Computed values

Ga on Si's site next to interstitial H in α-quartz SiO2 (P3221) (charge 0, C1 symmetry) was studied in r²SCAN, where its H–O bond length at the defect equals 0.979 angstrom, its H···A distance (A = nearest acceptor faced by the defect H, here O) equals 2.161 angstrom and its net μ_spin equals 0 Bohr magnetons.
The H interstitial adjacent to Nb incorporated on the Hf sublattice in baddeleyite-type hafnium dioxide (q = +1, point group C1) was studied in HSE06 at r2SCAN's lattice, where its H–O bond length at the defect equals 0.977 angstrom and its H···A distance (A = nearest acceptor faced by the defect H, here O) equals 1.916 angstrom.
The H interstitial adjacent to Al incorporated on the Ga sublattice in monoclinic gallia (+1 charge state, 6-fold coordinated Ga site, Cs symmetry) was studied in HSE06 at r2SCAN's lattice, where its H–O bond length at the defect equals 0.968 angstrom, its H···A distance (A = nearest acceptor faced by the defect H, here O) equals 2.219 angstrom and its average Al–O bond length over 3 bonds to the defect Al equals 1.890 angstrom.
The H interstitial adjacent to Li incorporated on the Zn sublattice in indium gallium zinc oxide (InGaZnO₄) (P2/m, no. 10) (ordered rows of Ga and Zn, defect charge 0, C1 point symmetry) was studied in PBEsol at r2SCAN's lattice, where its H–O bond length at the defect equals 1.027 angstrom, its H···A distance (A = nearest acceptor faced by the defect H, here O) equals 1.61 angstrom and its Li–H bond length at the defect equals 1.823 angstrom.